Computed values

| compound | space group | case | theory | result |
|---|---|---|---|---|
| Ni₃VSe₂S₂ | No. 35 | - | DFT-r2SCAN | elastic tensor component C44 15.6 GPa; elastic tensor component C55 19.4 GPa; elastic tensor component C66 36.6 GPa |
| La2GaAl7 | P-4m2 | - | DFT-r2SCAN | ΔEf -0.40 eV per atom |
| La₄RuCu | No. 15 | recoil-free γ-ray resonance absorption by ruthenium-99 | DFT-r2SCAN | Ru Mössbauer shift δ (w.r.t. Ru metal) 0.21 mm/s; signed quadrupole coupling constant (QCC) of Ru -1.80 mm/s; EFG Vzz (Ru) -23.2 ×10²¹ V/m²; asymmetry parameter η of the Ru EFG tensor 0.30 |
| Sc2Pt | Pnma | - | DFT-r2SCAN | volume-normalised absorption cross-section of a small spherical particle in water over 400–700 nm 19 μm²/μm³; volume-normalised absorption cross-section of a small spherical particle in water over 700–1350 nm 6.4 μm²/μm³ |